Crystal; System; Method; Remark; Result
interstitial H in amorphous In-Ga-Zn oxide (In:Ga:Zn = 2:2:1); 168-atom sample no. 2, Fermi level at the conduction band minimum, against ½H2; HISS; "a learned potential made the glass; not checked against measurements"; E_form at the most stable site (q = -1, hydride only for q = -1) -0.30 eV
bare, unpassivated (-111) surface of the monoclinic polymorph of HfO₂; O atom (bonded to C and Al, and to Hf of the surface) of intact adsorbed AlMe2(OiPr), surface coverage 0.76 nm⁻²; r2SCAN ΔSCF on r2SCAN+rVV10 geometries; its lab check passed, but had no case like this; "O 1s binding energy (referenced to the vacuum level of the adsorbate-free surface, calibrated to one measured line) 536.95 eV; binding energy offset of the oxygen 1s photoemission peak from the substrate's own peak 1.47 eV; O 1s initial-state shift vs. the substrate line 0.57 eV; relaxation contribution to the O 1s chemical shift with respect to the substrate peak 0.90 eV"
amorphous In-Ga-Zn oxide (In:Ga:Zn = 2:3:1); "O atom (bonded to 1 In and 2 Ga; 3.28 Å from the defect) at interstitial H (charge -1; as H on metal; nearest metals In at 1.8 Å, Ga at 1.9 Å, In at 2.5 Å, Zn at 2.6 Å and In at 3.2 Å)"; r2SCAN meta-GGA; "such values missed their lab check; a learned potential made the glass; usually not the lowest form at this charge"; "NQCC C_Q for ¹⁷O 4.86 MHz; η (EFG) 0.25"
5L WS₂ (AbA/CaC/AcA/BaB/AbA); sites labeled bottom to top, uppercase for anions and lowercase for cations; rev-vdW-DF2; "not checked against measurements; this method probably binds layers somewhat too strongly"; E_b per interface 22.71 meV/Å^2